DFT results

ReBr3 (#166)
functional: r2SCAN+rVV10
electron density of states mass: 14 m_e
effective density of conduction states at 300 K: 1.3e+21 per cm³
distance to the next conduction band: 0.00 eV
hole mass: 13 m_e
hole density of states mass: 12 m_e
effective density of valence states at 300 K: 1.1e+21 per cm³

Fe6NiIr (P4/mmm)
functional: r2SCAN
states at the Fermi level per eV per atom of its element (Fe 3d): 0.30
states at the Fermi level per eV per atom of its element (Ni 3d): 0.60
states at the Fermi level per eV per atom of its element (Ir 5d): 0.25

C24H30Cl4N4O2 (#2)
functional: r2SCAN+rVV10
electrons per atom (filled shells, C 2p): 2.8
band centre from the valence band top (filled shells, C 2p): -5.09 eV
electrons per atom (filled shells, H 1s): 0.6
band centre from the valence band top (filled shells, H 1s): -6.22 eV
electrons per atom (filled shells, O 2p): 5.0
band centre from the valence band top (filled shells, O 2p): -4.11 eV

Ba5WN5 (#12)
functional: r2SCAN+rVV10
electron density of states mass: 2.5 m_e
effective density of conduction states at 300 K: 1e+20 per cm³
distance to the next conduction band: 0.20 eV
hole mass: 1.8 m_e
hole density of states mass: 4.0 m_e
effective density of valence states at 300 K: 2e+20 per cm³

SrCuCrTe3 (Cmcm)
functional: r2SCAN+rVV10
electrons per atom (filled shells, Cu 3d): 9.8
band centre from the Fermi level (filled shells, Cu 3d): -2.60 eV
electrons per atom (filled shells, Cr 3d): 4.8
band centre from the Fermi level (filled shells, Cr 3d): -2.31 eV
electrons per atom (filled shells, Te 5s): 1.8
band centre from the Fermi level (filled shells, Te 5s): -11.37 eV

Ti2BC (Cmcm)
functional: r2SCAN
states at the Fermi level: 0.36 per eV per atom

Hf2TiN3 (#71)
functional: r2SCAN
field gradient Vzz (Hf): -1.73 ×10²¹ V/m²
field gradient's asymmetry (Hf): 0.08
quadrupole coupling size (Hf): 141 MHz
highest NQR line (Hf): 30.3 MHz
field gradient Vzz (Ti): -1.28 ×10²¹ V/m²
field gradient's asymmetry (Ti): 0.05

TiTa2Rh9 (#123)
functional: r2SCAN
states at the Fermi level per eV per atom of its element (Ti 3d): 0.34
states at the Fermi level per eV per atom of its element (Ta 5d): 0.25
states at the Fermi level per eV per atom of its element (Rh 4d): 0.50